Crystal  Symmetry  Theory  Mean density of states in a window of roughly ±0.2 eV centred on E_F [states/eV per atom]  Fermi velocity averaged over the Fermi surface [10⁵ m/s]
LiRh  P-6m2  r²SCAN  0.735  4.571